[transition-state theory with Eckart tunneling on ωB97M-V//ωB97X-D3(BJ) (ωB97X-V for some structures)] gas-phase formation of W(OOH)Cl₅ and HCl from WCl₆ and H₂O₂ by protonolysis (remark: this method missed its lab check on rates): log10 of the reaction efficiency k/k_coll at 100 °C in the high-pressure limit = -15.1, log10 of the reaction efficiency k/k_coll at 200 °C in the high-pressure limit = -12.8, log10 of the reaction efficiency k/k_coll at 300 °C in the high-pressure limit = -11.3, log10 of the reaction efficiency k/k_coll at 400 °C in the high-pressure limit = -10.2
[transition-state theory with Eckart tunneling on ωB97M-V//ωB97X-D3(BJ)] the gas-phase protolysis Si(CH3)3(N(CH3)2) + HBr → SiBr(CH3)3 + HN(CH3)2 (remark: this method missed its lab check on rates; overstated, as the saddle lies below the reactants): log10 of the reaction efficiency k/k_coll at 100 °C in the high-pressure limit = -6.3, log10 of the reaction efficiency k/k_coll at 200 °C in the high-pressure limit = -6.1, log10 of the reaction efficiency k/k_coll at 300 °C in the high-pressure limit = -5.9, log10 of the reaction efficiency k/k_coll at 400 °C in the high-pressure limit = -5.8
[transition-state theory with Eckart tunneling on ωB97M-V//ωB97X-D3(BJ)] gas-phase abstraction Ru(η4-C4H6)(η6-C6H5Et) + NH₂ → Ru(cyclo[C(CH₂CH₂)CHCHCHCHCH])(CH₂CHCHCH₂) + NH₃, PhEt: ethylbenzene (remark: not checked against measurements): log10 of the reaction efficiency k/k_coll at 100 °C in the high-pressure limit = -8.4, log10 of the reaction efficiency k/k_coll at 200 °C in the high-pressure limit = -7.8, log10 of the reaction efficiency k/k_coll at 300 °C in the high-pressure limit = -7.3, log10 of the reaction efficiency k/k_coll at 400 °C in the high-pressure limit = -6.9
[transition-state theory with Eckart tunneling on ωB97M-V//ωB97X-D3(BJ)] gas-phase ligand-exchange reaction Nb(CH₃)₃Cl₂ + SiH₃N(CH₃)₂ → Nb(N(CH₃)₂)(CH₃)₂Cl₂ + SiH₃CH₃ (remark: not checked against measurements): log10 of the reaction efficiency k/k_coll at 100 °C in the high-pressure limit = -20.4, log10 of the reaction efficiency k/k_coll at 200 °C in the high-pressure limit = -17.8, log10 of the reaction efficiency k/k_coll at 300 °C in the high-pressure limit = -16.1, log10 of the reaction efficiency k/k_coll at 400 °C in the high-pressure limit = -14.8
[transition-state theory with Eckart tunneling on ωB97M-V//ωB97X-D3(BJ)] the gas-phase protolysis Ta(CH3)3Cl2 + HCOOH → Ta(HCOO)(CH3)2Cl2 + CH4 (remark: this method missed its lab check on rates): log10 of the reaction efficiency k/k_coll at 100 °C in the high-pressure limit = -7.7, log10 of the reaction efficiency k/k_coll at 200 °C in the high-pressure limit = -7.4, log10 of the reaction efficiency k/k_coll at 300 °C in the high-pressure limit = -7.2, log10 of the reaction efficiency k/k_coll at 400 °C in the high-pressure limit = -7.0
[transition-state theory with Eckart tunneling on ωB97M-V//ωB97X-D3(BJ) (ωB97X-V for some structures)] gas-phase ligand exchange W((CH3)3CN)2(N(CH3)2)2 + AlH3 → WH((CH3)3CN)2(N(CH3)2) + AlH2(N(CH3)2) (remark: not checked against measurements; in ωB97M-V at 300 °C it's limited by collisions, so only an upper bound; overstated, as the saddle lies below the reactants; the pair may be trapped as a complex): log10 of the reaction efficiency k/k_coll at 100 °C in the high-pressure limit = 0.0, log10 of the reaction efficiency k/k_coll at 200 °C in the high-pressure limit = 0.0, log10 of the reaction efficiency k/k_coll at 300 °C in the high-pressure limit = 0.0, log10 of the reaction efficiency k/k_coll at 400 °C in the high-pressure limit = 0.0
[transition-state theory with Eckart tunneling on ωB97M-V//ωB97X-D3(BJ)] gas-phase protolytic ligand exchange between VCl₄ and (CH₃)₂NNH₂ forming V(CH₃N(CH₃)NH)Cl₃ and HCl (remark: this method missed its lab check on rates; overstated, as the saddle lies below the reactants): log10 of the reaction efficiency k/k_coll at 100 °C in the high-pressure limit = -3.2, log10 of the reaction efficiency k/k_coll at 200 °C in the high-pressure limit = -3.7, log10 of the reaction efficiency k/k_coll at 300 °C in the high-pressure limit = -4.1, log10 of the reaction efficiency k/k_coll at 400 °C in the high-pressure limit = -4.2
[transition-state theory with Eckart tunneling on ωB97M-V//ωB97X-D3(BJ)] vapor-phase abstraction reaction of SiH₂Cl₂ with bromine atoms producing SiHCl₂ and HBr: log10 of the reaction efficiency k/k_coll at 100 °C in the high-pressure limit = -4.8, log10 of the reaction efficiency k/k_coll at 200 °C in the high-pressure limit = -4.0, log10 of the reaction efficiency k/k_coll at 300 °C in the high-pressure limit = -3.4, log10 of the reaction efficiency k/k_coll at 400 °C in the high-pressure limit = -3.0
[transition-state theory with Eckart tunneling on ωB97M-V//ωB97X-D3(BJ)] Hf(N(CH₃)₂)4 + SiH(CH₃)₃ → HfH(N(CH₃)₂)3 + Si(CH₃)₃(N(CH₃)₂) (gas phase) (remark: not checked against measurements): log10 of the reaction efficiency k/k_coll at 100 °C in the high-pressure limit = -14.0, log10 of the reaction efficiency k/k_coll at 200 °C in the high-pressure limit = -12.6, log10 of the reaction efficiency k/k_coll at 300 °C in the high-pressure limit = -11.7, log10 of the reaction efficiency k/k_coll at 400 °C in the high-pressure limit = -11.0
[transition-state theory with Eckart tunneling on ωB97M-V//ωB97X-D3(BJ)] gas-phase protolysis Ru(C2H5)Cp(CO)2 + CH3OH → Ru(CH3O)Cp(CO)2 + C2H6 (remark: this method missed its lab check on rates; part of the path wasn't followed, so the barrier may be higher): log10 of the reaction efficiency k/k_coll at 100 °C in the high-pressure limit = -26.9, log10 of the reaction efficiency k/k_coll at 200 °C in the high-pressure limit = -22.6, log10 of the reaction efficiency k/k_coll at 300 °C in the high-pressure limit = -19.7, log10 of the reaction efficiency k/k_coll at 400 °C in the high-pressure limit = -17.7
[transition-state theory with Eckart tunneling on ωB97M-V//ωB97X-D3(BJ)] gas-phase formation of Rh(OH)₃F₃ and HF from Rh(OH)₂F₄ and H₂O by protonolysis (remark: this method missed its lab check on rates): log10 of the reaction efficiency k/k_coll at 100 °C in the high-pressure limit = -9.9, log10 of the reaction efficiency k/k_coll at 200 °C in the high-pressure limit = -8.7, log10 of the reaction efficiency k/k_coll at 300 °C in the high-pressure limit = -7.9, log10 of the reaction efficiency k/k_coll at 400 °C in the high-pressure limit = -7.3
[transition-state theory with Eckart tunneling on ωB97M-V//ωB97X-D3(BJ)] gas-phase reaction MoH2Cp2 + SiF(OH)(OSiH3)2 → MoH(OSiF(OSiH3)2)Cp2 + H2, second reactant: a molecular model of a silanol beside a fluoride; surface modeled: silica (remark: not checked against measurements): log10 of the reaction efficiency k/k_coll at 100 °C in the high-pressure limit = -26.7, log10 of the reaction efficiency k/k_coll at 200 °C in the high-pressure limit = -22.5, log10 of the reaction efficiency k/k_coll at 300 °C in the high-pressure limit = -19.8, log10 of the reaction efficiency k/k_coll at 400 °C in the high-pressure limit = -17.8
[transition-state theory with Eckart tunneling on ωB97M-V//ωB97X-D3(BJ)] gas-phase formation of PtCl₂(CO)₂ and CH₄ from Pt(CH₃)Cl(CO)₂ and HCl by protonolysis (remark: this method missed its lab check on rates): log10 of the reaction efficiency k/k_coll at 100 °C in the high-pressure limit = -22.1, log10 of the reaction efficiency k/k_coll at 200 °C in the high-pressure limit = -18.3, log10 of the reaction efficiency k/k_coll at 300 °C in the high-pressure limit = -15.8, log10 of the reaction efficiency k/k_coll at 400 °C in the high-pressure limit = -14.0
[transition-state theory with Eckart tunneling on ωB97M-V//ωB97X-D3(BJ)] the gas-phase protolysis SiBr3OH + H2O → SiBr2(OH)2 + HBr (remark: this method missed its lab check on rates; part of the path wasn't followed, so the barrier may be higher): log10 of the reaction efficiency k/k_coll at 100 °C in the high-pressure limit = -13.0, log10 of the reaction efficiency k/k_coll at 200 °C in the high-pressure limit = -11.4, log10 of the reaction efficiency k/k_coll at 300 °C in the high-pressure limit = -10.3, log10 of the reaction efficiency k/k_coll at 400 °C in the high-pressure limit = -9.5